Computed values

r2SCAN on HSE06 geometries gives Si on Zn's site next to a vacancy of Zn in wurtzite ZnO (P63mc) (charge +1, spin 1/2, about C1 symmetry, nucleus: Zn with 4 O at 1.94 to 2.00 Å, 2.0 Å from the atom with the most spin, the higher in isotropic coupling's size of 2 such) a zinc-67 nuclear quadrupole coupling constant (NQCC) of 13.5 MHz and a net unpaired spin inside the atomic Voronoi polyhedron of 0.012 electrons. PBEsol on HSE06 geometries gives an Oᵢ-Ga_Zn pair in indium gallium zinc oxide (P2/m) (Ga and Zn ordered in rows, charge 0, spin 1/2, about C1 symmetry, nucleus: Zn with 6 O at 2.00 to 2.29 Å, 2.29 Å from the atom with the most spin) (remark: this charge is never the stable one) a zinc-67 nuclear quadrupole coupling constant (NQCC) of -10.3 MHz and a net unpaired spin inside the atomic Voronoi polyhedron of 0.026 electrons.